Simulation summary

compound	system	theory	remark	dissociation energy at 0 K [eV]
gas-phase dissociation InCl(OEt)⁻ → In(OEt)⁻ + Cl	-	ωB97M-V//ωB97X-D3(BJ)	not checked against measurements	4.89
the gas-phase dissociation InCl3(OMe2)⁺ → InCl3 + Me2O⁺	-	ωB97M-V//ωB97X-D3(BJ)	not checked against measurements	0.66
gas-phase dissociation Ir(MeCp)(chd)⁺ → Ir(MeCp)⁺ + chd	chd: 1,3-cyclohexadiene	ωB97M-V//ωB97X-D3(BJ)	not checked against measurements	4.37
reaction CuH⁻(g) → Cu(g) + H⁻(g)	-	ωB97M-V//ωB97X-D3(BJ)	not checked against measurements	2.33
the gas-phase dissociation In(OAc)3⁻ → In(OAc)2⁻ + OAc	-	ωB97M-V//ωB97X-D3(BJ)	not checked against measurements	2.47
gas-phase dissociation MoO2Cl(OEt)⁺ → MoO2(OEt) + Cl⁺	-	ωB97M-V//ωB97X-D3(BJ)	not checked against measurements; the ion is at best metastable	6.76
gas-phase dissociation AlMe2(OSiMe3)⁻ → AlMe(OSiMe3) + CH3⁻	-	ωB97M-V//ωB97X-D3(BJ)	not checked against measurements; the ion is at best metastable	3.48
the gas-phase dissociation SOBr2⁻ → SBr2⁻ + O	-	ωB97M-V//ωB97X-D3(BJ)	not checked against measurements	4.67